Computed values

tetragonal SmSF(001)/cubic BaSnO$_3$(100) junction by r²SCAN+rVV10 -> work of separation 0.498 J/m², shortest distance across 2.27 Å, interface dipole 0.795 eV
Fm-3m Al(111) on Pnma Cr3C(001) by r²SCAN+rVV10 -> work of separation 4.07 J/m², shortest distance across 2.44 Å, contact potential -0.352 eV